Relaxed structures from a DFT study of Mg on S's site in free-standing monolayer 2H-MoS2

They can include metastable forms and reference structures, such as a clean host or a free molecule. Learned potentials proposed many of the starting structures, and made any amorphous part.

A slab (MgMo36S71, charge -1, net moment 1 μB), relaxed in rev-vdW-DF2:
108
Lattice="19.0201 0 0 -9.5101 16.4719 0 0 0 19" pbc="T T F"
S 0.002 1.833 7.726
S 3.232 1.811 7.719
S 15.799 1.81 7.722
S -1.582 4.592 7.749
S 1.596 4.632 7.724
S 7.886 15.531 7.726
S -7.909 15.554 7.748
S 6.362 1.83 7.789
S 9.513 1.83 7.806
S 12.666 1.828 7.793
S 4.773 4.587 7.783
S 7.937 4.58 7.809
S 11.1 4.579 7.814
S 14.266 4.577 7.802
S -3.172 7.318 7.808
S -0.001 7.335 7.787
S 3.18 7.337 7.791
S 6.349 7.331 7.81
S 9.518 7.327 7.821
S 12.684 7.324 7.822
S -4.758 10.066 7.822
S -1.59 10.067 7.81
S 1.582 10.07 7.802
S 4.757 10.07 7.809
S 7.93 10.072 7.816
S 11.098 10.071 7.822
S -6.344 12.813 7.808
S -3.17 12.805 7.809
S -0.007 12.806 7.805
S 3.158 12.802 7.798
S 6.334 12.804 7.796
S 9.512 12.817 7.805
S -4.738 15.546 7.783
S -1.58 15.55 7.799
S 1.571 15.549 7.796
S 4.722 15.538 7.772
Mo 17.392 2.702 9.25
Mo 1.647 2.769 9.215
Mo 3.18 0.018 9.323
Mo 4.765 2.743 9.335
Mo 14.266 2.73 9.348
Mo 0.016 5.484 9.326
Mo 3.173 5.497 9.337
Mo 6.321 16.466 9.314
Mo 9.461 16.468 9.255
Mo 6.345 -0.001 9.359
Mo 7.93 2.744 9.372
Mo 11.097 2.742 9.374
Mo -3.154 5.475 9.357
Mo 6.346 5.494 9.367
Mo 9.516 5.492 9.383
Mo 12.687 5.487 9.38
Mo -4.748 8.232 9.387
Mo -1.582 8.233 9.37
Mo 1.586 8.238 9.362
Mo 4.756 8.24 9.374
Mo 7.929 8.243 9.384
Mo 11.1 8.241 9.391
Mo -6.34 10.991 9.387
Mo -3.169 10.981 9.383
Mo -0.002 10.979 9.375
Mo 3.166 10.981 9.373
Mo 6.339 10.987 9.377
Mo 9.51 10.994 9.382
Mo -4.754 13.73 9.369
Mo -1.587 13.724 9.373
Mo 1.578 13.722 9.369
Mo 4.743 13.722 9.357
Mo 7.915 13.741 9.352
Mo -7.929 13.752 9.359
Mo -0.002 16.468 9.37
Mo 3.159 16.465 9.356
S 3.122 1.84 10.883
S 6.329 1.829 10.925
S 9.511 1.826 10.94
S 12.692 1.82 10.929
S 15.895 1.8 10.898
S -1.536 4.488 10.886
S 1.57 4.517 10.881
S 4.747 4.569 10.909
S 7.923 4.574 10.941
S 11.103 4.569 10.947
S 14.286 4.555 10.926
S -3.152 7.297 10.94
S 0.006 7.297 10.916
S 3.163 7.308 10.927
S 6.338 7.32 10.942
S -1.582 10.059 10.945
S 1.583 10.059 10.939
S 4.752 10.069 10.942
S 7.924 10.078 10.949
S -6.35 12.841 10.939
S -3.174 12.817 10.944
S -0.002 12.81 10.941
S 3.167 12.813 10.936
S 6.338 12.831 10.931
S 9.504 12.845 10.929
S -7.968 15.649 10.886
S -4.768 15.573 10.914
S -1.59 15.558 10.937
S 1.584 15.554 10.934
S 4.756 15.559 10.908
S 7.923 15.622 10.897
S 9.512 7.323 10.953
S 12.688 7.315 10.953
S -4.753 10.068 10.952
S 11.094 10.079 10.954
Mg 0.088 1.898 11.281
